compound & space group & case & functional & remark & work function [eV] & measured \\
\hline
YNbSe4 & P2/m & sheet, 3 layers & PBE+D3(BJ) & - & 5.7 & - \\
D03 Fe$_{3}$Al & - & (1 1 0) face, 8.1 Å thick & DFT-PBE & - & 4.7 & - \\
TiMoN & Imma & (1 1 0) face, 4.5 Å thick & DFT-PBEsol & - & 3.7 & - \\
Fe3Sn & P63/mmc & (0001) surface, 4.3 Å film & DFT-PBEsol & - & 4.6 & - \\
NbSSe & P63mc & sheet, 1 layer & DFT (LDA) & doubtful & 5.9 & - \\
HfSe$_{2}$ & - & Sb-on-Hf substitution in a sheet, 1 out of 12 & PW91 & - & 5.6 & - \\
ZrRuN2 & R-3m & (11-20) surface, 8.3 Å film & DFT-PBE & - & 4.0 & - \\
TaNb$_{2}$N$_{3}$ & - & (10$\bar{1}$0) surface slab, ~7 Å slab cut parallel to {11-20} of the hexagonal parent structure, with As occupying the outermost N sites & DFT-PBE & - & 4.2 & - \\
ScTaB$_{2}$ & Pmn2$_{1}$ & (1 0 0) face, 7.8 Å thick & DFT-PBE & - & 3.2 & - \\
umangite (Cu$_{3}$Se$_{2}$) & - & (1 0 0) face, 12.8 Å thick & DFT-PBE & - & 5.4 & - \\
W2Mo5 & C2/m & (001) surface, 5.2 Å film & DFT-PBE & - & 3.9 & - \\
4H-Ag & P63/mmc & (0001) surface, 16.3 Å film & r2SCAN+D3(BJ) & - & 4.4 & Ag (Fm-3m): work function = 4.7 eV (mean of literature values) \\